Simulation summary

Q: What does r2SCAN give for ZrNiSn (P63mc)?
A: The states at Fermi level with spin-orbit coupling is 0.17 per eV per atom.

Task: estimate the r2SCAN result for LiCaP (Pnma).
Answer: bulk over shear modulus 1.26, longitudinal sound speed 6.78 km/s, transverse sound speed 4.21 km/s, mean sound speed 4.64 km/s, Debye temperature 517 K and minimum lattice thermal conductivity 1.2 W/(m K)

Q: What does r2SCAN give for Ca5Si2N6 (C2/c)?
A: The gap slope with pressure is 48.0 meV/GPa, the calculated gap slope with log volume is -4.99 eV and the hydrostatic bulk modulus is 104 GPa.

Q: What does r2SCAN give for Sc6Ir5Ag (Immm)?
A: The elastic constant (C11) is 264 GPa, the elastic constant (C12) is 114 GPa, the elastic constant (C13) is 107 GPa, the elastic constant (C22) is 259 GPa, the elastic constant (C23) is 111 GPa and the elastic constant (C33) is 265 GPa.